DFT results

We ran r2SCAN+rVV10 on the band of the umbrella of CH3 bonded to C (mixed with the wag of CH2 bonded to C and N; 4 modes per cell) at the reacting site after the step N-H* + Hf(NEtMe)4 → N-Hf(NEtMe)3* + HNEtMe on β-Si₃N₄(0001) covered with NH₂ (6.0 nm⁻²) and NH (6.0 nm⁻²) (1.5 nm² supercell) (remark: such values missed their lab check in r2SCAN+rVV10; the product may have lower forms) and found that its harmonic wavenumber of the band's lowest mode is 1365 cm-1 and its harmonic wavenumber of the band's highest mode is 1378 cm-1.
We ran rev-vdW-DF2 on CH₃C(O)O* on Ir(211) and found that its net Bader charge on the adsorbate is -0.47 e, its work function change on adsorption (one adsorbate per 1.09 nm²) is -0.75 eV and its highest harmonic wavenumber of the adsorbate is 3076 cm-1.
When a 5-layer WS₂ slab with the stacking sequence AbA-BaB-AcA-BaB-AbA (site order: bottom to top, uppercase = anion) is calculated with optB86b-vdW (remark: not checked against measurements), the spacing between the facing atomic planes of layers 1 and 2 (from the bottom) is 3.076 Å, the spacing between the facing atomic planes of layers 2 and 3 (from the bottom) is 3.067 Å, the spacing between the facing atomic planes of layers 3 and 4 (from the bottom) is 3.067 Å and the spacing between the facing atomic planes of layers 4 and 5 (from the bottom) is 3.076 Å.
When the reaction In* + F* + Hacac(g) → In(acac)* + HF(g) at a top In atom (originally bonded to 6 F) on InF₃ (011̄2) surface (surface unit cell of 1.17 nm²) is calculated with ωB97M-V//r2SCAN+rVV10 (remark: not checked against measurements), the reaction energy of the ligand's uptake is -0.48 eV.
When Dy-doped wurtzite GaN with Dy on 25% of cation sites (stress-free, Ga₃₆Dy₁₂N₄₈ SQS supercell, one configuration) is calculated with r2SCAN meta-GGA (remark: not checked against measurements), the lattice constant a is 3.347 Å and the lattice constant c is 5.296 Å.
When B on Al's site in zinc-blende AlAs in F-43m (neutral, 1e20 defects/cm³, 300 K, relaxation-time approximation) is calculated with HSE06 (partly with r2SCAN force constants) + T-matrix and Boltzmann transport (remark: the same calculation in r2SCAN missed its lab check), the phonon frequency (below which 50% of the heat is carried) is 1.9 THz and the phonon mean free path (below which 50% of the heat is carried) is 420 nm.
When Mg on Ga's site in beta-Ga2O3 in C2/m (octahedral Ga site, charge -1, no free-carrier scattering, 1e20 defects/cm³, axes b < c < a) is calculated with r2SCAN + T-matrix and Boltzmann transport (remark: this method missed its lab check on dopants that give free carriers; the defect's scattering is probably a little low), the lattice thermal conductivity at 300 K (along a) is 13.8 W/(m K), the lattice thermal conductivity at 300 K (along b) is 22.1 W/(m K) and the lattice thermal conductivity at 300 K (perpendicular to a and b) is 17.8 W/(m K).
When the gas-phase dissociative electron attachment e⁻ + SiPh(OMe)3 → Si(OMe)3 + Ph⁻ is calculated with r2SCAN-D4//ωB97X-D3(BJ) (remark: not checked against measurements), the thermochemical threshold energy at 0 K is 3.36 eV.
We ran PBEsol on HSE06 geometries on interstitial H (charge -1; 2.3 Å into the amorphous SiO2 from the interface; nearest its centre are H at 0.0 Å, Si at 1.4 Å and O at 2.1 Å) in a stack of monoclinic HfO2(001) on amorphous SiO2 (remark: atoms' shifts narrowly missed their lab check; one small model of the interface; includes a wider rearrangement of the stack; atoms move off their sites) and found that its initial-state O 1s binding-energy shift caused by the defect (one atom 2.8 Å from the defect's centre) is 0.79 eV, its initial-state Si 2p binding-energy shift caused by the defect (one atom 3.1 Å from the defect's centre) is 0.01 eV, its initial-state Hf 4f binding-energy shift caused by the defect (one atom 3.4 Å from the defect's centre) is -0.44 eV, its initial-state O 1s binding-energy shift caused by the defect (one atom 3.4 Å from the defect's centre) is -1.23 eV, its initial-state Si 2p binding-energy shift caused by the defect (one atom 3.4 Å from the defect's centre) is -0.56 eV and its initial-state O 1s binding-energy shift caused by the defect (one atom 3.5 Å from the defect's centre) is -0.77 eV.
When a substitutional Ge impurity at the Sn site (GeSn) in rutile tin(IV) oxide is calculated with r2SCAN with HSE06 band edges + a polaron self-interaction correction, the zero phonon line (electron capture at charge +1) is 2.50 eV, the relaxation energy (electron capture at charge +1) is 0.91 eV, the mean phonon energy (electron capture at charge +1) is 55 meV, the lower bound on the Huang Rhys factor (electron capture at charge +1) is 16.6, the classical barrier to nonradiative capture (electron capture at charge +1) is 0.70 eV and the emission width at 300 K (electron capture at charge +1) is 0.59 eV.
We ran HSE06 on r2SCAN geometries on an O atom (bonded to 1 In and 2 Ga; 3.07 Å from the defect) at interstitial H (charge -1; as a hydroxyl; nearest metals Ga at 2.4 Å, In at 2.7 Å, In at 2.8 Å, Ga at 3.1 Å and Zn at 3.4 Å) in amorphous In-Ga-Zn-O (In:Ga:Zn = 1:3:2) (remark: such values missed their lab check; a learned potential made the glass; metals trap two of the electrons, and in HSE06 such forms are almost never as stable as charge +1) and found that its quadrupole coupling C_Q of ¹⁷O is 5.71 MHz.
We ran harmonic transition-state theory on optB88-vdW//rev-vdW-DF2 on the formation of acac_ads and H_ads from Hacac_ads on the Co(0001) slab (Hacac: acetylacetone (enol), acac: acetylacetonate) (remark: the same calculation in rev-vdW-DF2 missed its lab check on barriers) and found that its log10 of the forward rate constant in s⁻¹ (200 °C) is 7.5, its log10 of the forward rate constant in s⁻¹ (300 °C) is 8.6, its log10 of the forward rate constant in s⁻¹ (400 °C) is 9.3, its log10 of the backward rate constant in s⁻¹ (300 °C, per site at unit coverages) is 2.0 and its log10 of the reaction probability per collision from the gas (300 °C) is -0.9.
We ran PBE0-D3(BJ)/SMD//B3LYP-D4 on the breaking of the Si–O bond by an aqueous HF₂⁻ ion in a Si(NH₂)₃-OSiH₃ cluster representing silicon oxynitride (1 M etchant, 3 more waters treated explicitly, associative channel) (remark: this method missed its lab check; the change with temperature is unreliable; probably overstates the barrier, as another protonated group would leave first) and found that its log10 of the Eyring rate per bond in s⁻¹ (80 °C, 1 mol/L of etchant) is 0.8.
When rock-salt AlN doped with 16.7 at.% In (cation basis) (stress-free, Al₄₀In₈N₄₈ SQS supercell, one configuration) is calculated with DFT-LDA (remark: the same calculation in r2SCAN+rVV10 missed its lab check), the energy relative to the wurtzite phase is 385.2 meV per formula unit.
When V_Zr in a-Zr₄₁Si₁₁N₄₈ (mean of the per-site values) is calculated with r2SCAN meta-GGA (remark: not checked against measurements; a learned potential made the glass; sites were chosen for an easy hop of the host's atom), the barrier for a neighbouring Zr atom to hop in is 1.97 eV.
We ran rev-vdW-DF2 on the reaction RuCp(CO)2* → Ru(CO)2* + (Cp)* on Ru(0001) (remark: this method missed its lab check; a much lower path may exist; DFT didn't follow the whole path) and found that its activation barrier from the adsorbed reactant is 1.19 eV.
We ran PBEsol + non-self-consistent spin-orbit coupling on rescaled r2SCAN geometries on a freestanding 1.75-nm-thick (0001)-oriented thin film of MoP (molybdenum monophosphide) in P6̄m2 (thickness 11 atomic layers, two P-terminated surfaces, T = 300 K, I ∥ [112̄0]) (remark: not checked against measurements) and found that its ballistic conductance per width (Fermi level shifted by -0.2 eV) is 8.69 G₀/nm, its ballistic conductance per width (Fermi level shifted by -0.1 eV) is 9.51 G₀/nm, its ballistic conductance per width (Fermi level shifted by +0.1 eV) is 14.1 G₀/nm and its ballistic conductance per width (Fermi level shifted by +0.2 eV) is 12.9 G₀/nm.
We ran r2SCAN with semicore states on a Zn atom (bonded to 4 O at 1.88 to 2.07 Å) in non-crystalline Ga-Zn oxide of metal composition Ga:Zn = 1:1 (quenched sample no. 2, free of defects) (remark: such values missed their lab check; a learned potential made the glass) and found that its quadrupole coupling C_Q of ⁶⁷Zn is -23.5 MHz.
When gaseous c-Si5H10 (name: cyclopentasilane) is calculated with ωB97X-D3(BJ), the Hirshfeld charge on each SiH2 group is 0.00 e.
When the etch step HCl(g) → Cl (on 1 Zr) + H (on 1 O) (HCl splitting its H-Cl bond, starting over Zr and O) on unmodified (1̄11) face of monoclinic-phase ZrO₂ (surface unit cell of 1.33 nm²) is calculated with rev-vdW-DF2//r2SCAN+rVV10 (remark: not checked against measurements), the reaction energy (from the separated reactants to the product) is -1.81 eV.
When TS2 (Si–N hydrolysis assisted by H₃PO₄, Si nitride model cluster Si(NHSiH₃)(NH₂)₂-NHSiH₃, aqueous phase) (3 further explicit waters, etchant at 1 mol/L, associative path; at this point: H transfer) is calculated with ωB97M-V/SMD//B3LYP-D4, the Si-N Wiberg bond order (bond to the leaving group) is 0.75, the intrinsic atomic orbital charge on the central Si is 1.72 e and the intrinsic atomic orbital charge on the leaving N is -1.18 e.
When the homogeneous gas reaction SiH(CH₃)₃ + O → Si(CH₃)₃ + OH (abstraction by O) is calculated with transition-state theory with Eckart tunneling on CCSD(T)//ωB97X-D3(BJ) (remark: this method's rates of abstraction were about tenfold off measurements; a lower saddle may exist), the log10 of the rate constant in cm³ molecule⁻¹ s⁻¹ (100 °C, high-pressure limit) is -12.7, the log10 of the rate constant in cm³ molecule⁻¹ s⁻¹ (200 °C, high-pressure limit) is -12.4, the log10 of the rate constant in cm³ molecule⁻¹ s⁻¹ (300 °C, high-pressure limit) is -12.2 and the log10 of the rate constant in cm³ molecule⁻¹ s⁻¹ (400 °C, high-pressure limit) is -12.0.
We ran r2SCAN+rVV10 on the reaction Si-N + NH3 → Si-NH2 + H-N of one molecule with one Si-N bond in silicon-rich amorphous SiN:H network in which H makes up 13% of the atoms (Si₅₂N₅₆H₁₆ cell) (single typical site: bond length 1.75 Å, Si under attack with 4 N neighbors, departing N with 3 Si neighbors and angles to the bond of 118° and 127°) (remark: not checked against measurements; the glass is a bond-switching model) and found that its energy of the molecule beside the bond before it reacts (relative to the free gas and the empty glass) is -0.60 eV.
When Hf(NO3)4 adsorbed on OH-terminated amorphous Al₂O₃ (7.2 OH nm⁻²) (1.11 nm² supercell, gas pressure 10 Pa) is calculated with transition-state theory on optB88-vdW//r2SCAN+rVV10 (remark: not checked against measurements; includes a surface proton's move; one patch of a glass that a learned potential made; the slab has a lower form), the log10 of the equilibrium fractional coverage by the intact molecule, ignoring reactions (250 °C) is 0.0.